[r2SCAN+rVV10] Zr2Te4O11Br2 [P-1, No. 2]: distance to the convex hull = 0.0 meV per atom, cohesive energy per atom = 4.87 eV/atom, ρ = 5.16 g/cc, ΔH_f (incl. SOC) = -1.893 eV/atom
[r2SCAN] YbPtSn [P-62m]: reflectivity (450 nm) = 51 %, reflectivity (550 nm) = 43 %, reflectivity (633 nm) = 53 %, reflectivity (650 nm) = 53 %